Simulation summary

crystal & space group & case & method & remark & result \\
\hline
LiInO2 & I41/amd & +3.6% biaxial strain in the (100) plane, other dimensions held & PBEsol & - & average in-plane normal stress (+ tensile, − compressive) 6.795 GPa \\
Pb2ZnS2Se & Cm, monoclinic & - & AM05 & doubtful: the cell's symmetry or starting geometry may have kept it from a lower structure & mean atomic volume 23.6 Å³ per atom \\
half-Heusler MgCuBi & F-43m & - & r²SCAN & - & average DOS within approximately ±0.2 eV of the Fermi level 0.158 states/eV per atom; average vF 7.842 10⁵ m/s \\
Ga2SeS & P3m1, trigonal & ordered P3m1 structure with 0% unlike-atom pairs & PET-OMAD-S+D3(BJ) (machine-learned potential) & - & mean atomic volume 21.5 Å³ per atom \\
V6Co8Ni8Ge7 & Fm-3m, cubic & - & PBE & - & highest spin moment of any atom 0.290 μB \\
LiErTa & P63/mmc & - & PET-OMat-S (machine-learned potential) & - & bulk modulus B 66 GPa \\
SnGeSeTe & R3m & +3% uniaxial strain along [0001] & PBE & - & unit-cell edge length a 4.222 angstrom; lattice constant c 22.45 angstrom; crystallographic density Dx 5.718 g/cc; average nearest-neighbour interatomic distance 2.856 angstrom; shortest Sn nearest-neighbour distance 2.853 angstrom; longest Sn bond length in the first coordination shell 2.853 angstrom \\
Ni3HgO4 & Pm-3n, cubic & - & PET-OMat-S (machine-learned potential) & without LO-TO splitting & highest-frequency Γ mode without LO–TO splitting 467 cm⁻¹ \\